According to DFT-LDA, AlInO3 (R3c) has a K_0 of 194 GPa.